DFT results

With PBEsol, we obtain for LiRhS2 [R-3m] a formation energy of -0.83 eV/atom.
Calculations on Sr2Mg2ZnCu3Si4 [Cm] with HSE06 yield a formation energy of -0.25 eV/atom.
Calculations on MgZn3Hf4N8 [C2] with HSE06 yield a formation energy of -1.13 eV/atom.
With LDA, we obtain for C11H20N2O3 [P1, triclinic] (remark: doubtful: it includes the strain energy of another functional's geometry) a formation energy of -0.42 eV/atom.
Calculations on AgSn2Se3 [Immm, orthorhombic] with PBEsol yield a formation energy of -0.34 eV/atom.
Calculations on CsBaP [F-43m, cubic] with PBEsol yield a formation energy of -0.56 eV/atom.
With PBEsol, we obtain for Ti8MgPdZn2 [I4/mmm, tetragonal] a formation energy of -0.18 eV/atom.
Calculations on ReTe2 [Pa-3] with rev-vdW-DF2 yield a formation energy of 0.25 eV/atom.
Calculations on GaAlTe2 [P-6m2, hexagonal] with rev-vdW-DF2 yield a formation energy of -0.35 eV/atom.
With r²SCAN, we obtain for YTaPb [P4/nmm, tetragonal] a formation energy of -0.26 eV/atom.
With revTPSS, we obtain for Co7Ni [Fm-3m] (remark: doubtful: it includes the strain energy of another functional's geometry) a formation energy of 0.02 eV/atom.
With optB86b-vdW, we obtain for Sr3NbFe2O9 [P-3m1, trigonal] (remark: doubtful: it includes the strain energy of another functional's geometry) a formation energy of -2.63 eV/atom.
Calculations on Zr3Ti2VCu2 [C2] with PBEsol yield a formation energy of 0.02 eV/atom.
Calculations on KCaSn2O6 [Cmmm, orthorhombic] with r²SCAN yield a formation energy of -1.96 eV/atom.
With OFR2, we obtain for Ta2Nb3Au [Cmmm, orthorhombic] a formation energy of -0.04 eV/atom.
Calculations on 4Hc-tantalum diselenide with HSE06+D3(BJ) (remark: doubtful: it includes the strain energy of another functional's geometry) yield a formation energy of -0.91 eV/atom.
Calculations on W2ZrS5Te [P3m1, trigonal] with PET-OMat-S (machine-learned potential) (remark: doubtful: it includes the strain energy of another functional's geometry) yield a formation energy of -0.79 eV/atom.
Calculations on CrTa4NbB6 [P2/m, monoclinic] with HSE06 yield a formation energy of -0.51 eV/atom.
With WC, we obtain for SrNbPSe2 [P4/mmm, tetragonal] (remark: doubtful: it includes the strain energy of another functional's geometry) a formation energy of -0.87 eV/atom.
With LDA, we obtain for BaSn2Te3 [P-3m1, trigonal] (P3m1 order with 17% unlike pairs) (remark: doubtful: it includes the strain energy of another functional's geometry) a formation energy of -0.78 eV/atom.
With WC, we obtain for MgZnC2N4 [R-3m] a formation energy of -0.42 eV/atom.
With SevenNet-0 (machine-learned potential), we obtain for Cs2Zn3Cd5P2As4 [Fmm2] a formation energy of -0.25 eV/atom.
With PBEsol, we obtain for PbZnSe2 [I-42d, tetragonal] (remark: doubtful: it relaxed to a cell whose proportions differ from the given one's by over 8%) a formation energy of -0.44 eV/atom.
Calculations on Li2NbVS4 [P-6m2, hexagonal] with RPA@r2SCAN (remark: doubtful: it includes the strain energy of another functional's geometry) yield a formation energy of -1.47 eV/atom.